DFT results

At the r2SCAN+rVV10 on rev-vdW-DF2 geometries level, an ordered monolayer of the carboxylic acid C12H22O2 (R-COOH → RCOO* + ½ H2, R = undec-10-enyl) on bare Mo(110) (3.58 molecules per nm², 1 per cell) (remark: this kind of calculation missed its lab check; such changes were mostly too negative; a carboxylate has bent over, and binds through its carbon too) shows a work function shift relative to the uncoated surface of -0.65 eV. At the DFT (r2SCAN) level, an O atom (bonded to 2 In and 2 Zn; 3.60 Å from the defect) at interstitial H (charge +1; as a hydroxyl; nearest metals Zn at 2.5 Å, Zn at 2.6 Å, Zn at 2.6 Å, Zn at 2.7 Å and Zn at 2.9 Å) in a-In-Zn-O (cation ratio In:Zn = 1:2) (remark: such values missed their lab check; a learned potential made the glass) shows an oxygen-17 quadrupolar coupling C_Q of 2.35 MHz and an electric field gradient asymmetry parameter of 0.59. According to PBEsol + Kubo-Greenwood, randomly placed W atoms on Ta sites in Ta2N (P-3m1) (12.1 per 100 lattice sites, or 18% of the Ta sites, atoms at rest, averaged over directions) has a ρ_res of 25.9 micro-ohm cm and a ratio of residual resistivity ρ0 to defect content of 2.1 μΩ cm per % of sites. At the PBEsol on r2SCAN+rVV10 geometries level, perovskite GdScO3 ((110) film at -2% biaxial strain, space group Pnma, pseudocubic axes a ≤ b) (remark: not checked against measurements) shows a mean Born effective charge Z*aa of O of -2.71 e, a mean O BEC along b of -2.71 e and a ⟨Z*cc⟩ of O of -2.50 e.